With ωB97M-V/C-PCM//B3LYP-D4, we obtain for aqueous-phase Ge–O bond scission by HF + H3O⁺ in the GeO2 model cluster Ge(OH)F2-OGe(OH)3 (extra explicit H2O: 3, etchant: 1 mol/L, preassociated, mechanism: associative) (remark: this method missed its lab check; the change with temperature is unreliable) a log10(k_Eyring/s⁻¹) per bond at 80 °C with 1 mol/L pre-associated etchant of 3.3.

Calculations on the aqueous cleavage of the Si-N bond of Si(NH2)3-N(SiH3)2 (a cluster model of silicon nitride) by H2SO4 (3 further explicit waters, etchant at 1 mol/L, its parts already together, associative path) with r²SCAN-D4/SMD//B3LYP-D4 (remark: this method missed its lab check; the change with temperature is unreliable; probably overstates the barrier, as another protonated group would leave first; ωB97M-V's Si-N barriers are far below those from measured etch rates) yield a log10(k_Eyring/s⁻¹) per bond at 80 °C with 1 mol/L pre-associated etchant of 2.0 and a log10(k_Eyring/s⁻¹) per bond at 160 °C with 1 mol/L pre-associated etchant of 3.8.

With LC-ωPBE-D3(BJ)/SMD//B3LYP-D4, we obtain for the aqueous cleavage of the Si-N bond of Si(OH)3-NHSi(OH)3 (a cluster model of silicon nitride) by OH⁻ (3 further explicit waters, etchant at 1 mol/L, associative path) (remark: this method missed its lab check; the change with temperature is unreliable; ωB97M-V's Si-N barriers are far below those from measured etch rates) a log10 of the pseudo-first-order Eyring rate constant per bond in s⁻¹ at 80 °C and 1 mol/L etchant of 5.5.

Calculations on HF-mediated B–O bond cleavage of [B(OH)3-OH]⁻ in water (dissociative mechanism, 3 additional explicit waters, etchant concentration 1 mol/L) with LC-ωPBE-D3(BJ)/SMD//B3LYP-D4 (remark: this method missed its lab check; the change with temperature is unreliable) yield a log10 of the pseudo-first-order Eyring rate constant per bond in s⁻¹ at 80 °C and 1 mol/L etchant of 8.6.